| compound | symmetry | method | result |
|---|---|---|---|
| orthorhombic Ag3 B1 S4 | Pmn21, #31 | r2SCAN | calculated bandgap energy 0.0 eV |
| trigonal Eu2 H3 I1 | P-3m1, #164 | r²SCAN + spin-orbit coupling | spin magnetization μ₀M 1.47 T |